DFT results

| crystal | system | theory | remark | Zn 2p3/2 binding energy shift relative to the substrate peak [eV] |
|---|---|---|---|---|
| clean amorphous InGaZnO<sub>4</sub> surface | surface Zn atom (bonded to 4 O; 1.4 Å below the adsorbate-free surface's top heavy atom) beside reacted SiH2I2 (split into H2ISi (on O) and I (on Zn)), at a coverage of 0.86/nm² | PBEsol ΔSCF on r2SCAN+rVV10 geometries | its lab check passed, but had no case like this; one small patch, and a learned potential made the glass; other products may be lower | 0.19 |
| hydroxylated (0001) slab of wurtzite ZnO (bridging OH: 5.6 nm⁻²) | surface Zn atom (bonded to 3 O, and to O of the adsorbate; 1.4 Å below the adsorbate-free surface's top heavy atom; one of 3 alike) beside the adsorbed product of the step OH* + MeSO3H → O3SMe* + H2O, at a coverage of 0.92/nm² | PBEsol ΔSCF on r2SCAN+rVV10 geometries | its lab check passed, but had no case like this; the slab has an unscreened polarization field; the slab's own field lowers the top's lines by roughly 0.2 eV against the substrate's; the product may have lower forms | 0.60 |